Sn3S5Se (No. 8)
functional: r2SCAN+D3(BJ)
lowest zone-center optical phonon frequency (negative if imaginary): 55.04 cm⁻¹

AgCN (P6mm)
functional: sX-LDA
lowest zone-center optical phonon frequency (negative if imaginary): 144.1 cm⁻¹

Ag2HfZn3 (P4/mmm)
functional: PBEsol
lowest zone-center optical phonon frequency (negative if imaginary): 77.12 cm⁻¹

Sb2Se2Te (No. 166), shear strain of +1.5% between the [11-20] and [0001] directions
functional: rVV10
lowest zone-center optical phonon frequency (negative if imaginary): 41.52 cm⁻¹